compound, symmetry, system, theory, remark, top zone-centre optical mode [1/cm]
FrNbN₂, "Fd3̄m, cubic", -, r2SCAN meta-GGA, without LO-TO splitting, 1062
Co₆ZnGaSn₄, "P6/mmm, hexagonal", -, MACE-MPA-0 (machine-learned potential), without LO-TO splitting, 239
Be₂Hg₄TeSe₅, "Cm, monoclinic", -4.5% biaxial strain in the (001) plane, PET-OMAD-S+D3(BJ) (machine-learned potential), without LO-TO splitting, 563
ZrGa2, P6/mmm, +4.5% shear strain between [0001] and [11-20], MACE-MPA-0 (machine-learned potential), without LO-TO splitting, 294
YRhC2, Amm2, -2% uniaxial strain along [010], DFT (PBEsol), without LO-TO splitting, 1424
NbVAu2, P4/mmm, +0.75% biaxial strain in the (110) plane, PET-OMat-S (machine-learned potential), without LO-TO splitting, 183
SrRuTeO₆, "P312, trigonal", at 20 GPa, vdW-DF2, without LO-TO splitting, 699
Mg2HgZnS4, P-4m2, -, DFT (PBEsol), without LO-TO splitting, 394
A15 V₃Ga, -, -, r2SCAN meta-GGA, without LO-TO splitting, 265
MgCd₃SeTe₃, "Pm, monoclinic", -, DFT (PBEsol), without LO-TO splitting, 268
Ti₃MoCN₃, "Pmm2, orthorhombic", -, DFT (PBEsol), without LO-TO splitting, 685
Sr₂SnO₂SeS, "Cm, monoclinic", +1% biaxial strain in the (100) plane, r2SCAN meta-GGA, without LO-TO splitting, 598